With r²SCAN with half a core hole, we obtain for an O atom (neighbours Ga at 1.83 Å (which has 4 O), Ga at 1.93 Å (5 O), Ga at 2.08 Å (5 O)) in non-crystalline InGaZnO4 formed by cooling at 270 kelvin per picosecond (defect-free, quenched sample 5, 1 eV broadening, energy scale calibrated to ZnO's measured peak) (remark: not checked against measurements; a learned potential made the glass) an O K-edge XANES peak height (absolute cross section, peak 1 of 4) of 1.03 Mb, an O K-edge XAS peak cross-section (peak 2 of 4) of 1.09 Mb, an O K-edge absorption cross section at the 3rd of 4 peaks of 0.89 Mb and an O K-edge XAS peak cross-section (peak 4 of 4) of 0.89 Mb.